Computed values

Compound & Method & Result \\
\hline
a Σ13(134) grain boundary in Mo with O in hole 3 and O for its roomy atom and its tight atom taken out & r2SCAN & segregation energy normalized by the number of defects -1.89 eV; grain boundary energy (GBE) 0.3 J/m^2; excess volume per unit area 1.80 Å \\
atomic oxygen on the Al monolayer supported on Rh(111) & r2SCAN (VASP, four layers) & adsorption energy ΔE_O at θ = 1/4 ML -4.89 eV; adsorption-induced work-function shift ΔΦ at θ = 1/4 ML 0.24 eV \\